Calculated properties

crystal  symmetry  case  method  density of states within about 0.2 eV of the Fermi level [states/eV per atom]  energy relative to the unstrained cell [meV/atom]  uniaxial stress, positive in tension [GPa]
BaMgAl intermetallic  I4/mmm  +2% uniaxial strain along [110]  TM  0.693  1.930  0.968